{"formula": "HfCo6Ge4", "sg": "P-6m2", "xc": "PET-OMat-S (machine-learned potential)", "volume [Å³/atom]": 13.0}
{"formula": "CdPb3Se4", "sg": "I4/mmm", "case": "ordered I4/mmm structure", "xc": "GGA-PBEsol", "volume [Å³/atom]": 27.0}
{"formula": "Mo2Zr", "sg": "Fd-3m", "case": "in the unit cell of ZrCo2", "xc": "MACE-MPA-0 (machine-learned potential)", "bulk modulus [GPa]": 427, "experimental value": "unstrained Mo2Zr (C15, Fd-3m): bulk modulus 200.4 GPa (sample with 5% Mo second phase, 0.7% porosity, ultrasonic velocities)"}
{"formula": "Cu4CoNb", "sg": "F-43m", "case": "+3% equibiaxial strain in (001), other strain components zero", "xc": "r²SCAN", "remark": "doubtful: the average over energy may be far from the value at the Fermi level itself, and can even change the other way", "density of states within about 0.2 eV of the Fermi level [states/eV per atom]": 0.385}
{"formula": "AgPd2Zn", "sg": "Fm-3m", "xc": "PET-OMat-S (machine-learned potential)", "formation energy [eV/atom]": -0.32}
{"formula": "RuIrMnTi", "sg": "P4_2/mmc", "xc": "r²SCAN", "formation energy [eV/atom]": -0.66}
{"formula": "CuRh2NbTi", "sg": "Ama2", "xc": "r²SCAN", "volume [Å³/atom]": 15.6}
{"formula": "BaVCoP2", "sg": "I-4m2", "case": "at 6 GPa", "xc": "MN15-L", "density of states within about 0.2 eV of the Fermi level [states/eV per atom]": 0.460, "spin polarisation near the Fermi level [%]": -39.51, "largest spin moment on one atom [μB]": 1.425}
{"formula": "TaV3Pd4", "sg": "Pmm2", "xc": "GGA-PBEsol", "formation energy [eV/atom]": -0.23}
{"formula": "BiBa2Br", "sg": "R-3m", "case": "-3% equibiaxial strain in (0001), other strain components zero", "xc": "HSE", "calculated smallest direct gap [eV]": 1.366, "mean in-plane stress, positive in tension [GPa]": -1.886}
{"formula": "Co2Nb", "sg": "C2/m", "xc": "GGA-PBEsol", "bulk modulus [GPa]": 242}
{"formula": "IrMnMoGe", "sg": "F-43m", "xc": "LDA", "magnetic moment [μB/atom]": 0.54}
{"formula": "SnBePAs", "sg": "I2_12_12_1", "xc": "HSE", "calculated smallest direct gap [eV]": 1.468, "hole mass (harmonic mean over directions) [m_e]": 0.207}
{"formula": "NiCo3Lu2Si4", "sg": "C222", "xc": "HSE", "remark": "doubtful: it includes the strain energy of another functional's geometry", "formation energy [eV/atom]": -0.69}
{"formula": "ZrCdN2", "sg": "P3m1", "xc": "PET-MAD-S 1.6 (machine-learned potential)", "formation energy [eV/atom]": -0.95}
{"formula": "PbBi2SrO6", "sg": "R3", "xc": "SCAN", "remark": "doubtful", "electron effective mass [m_e]": 3.45}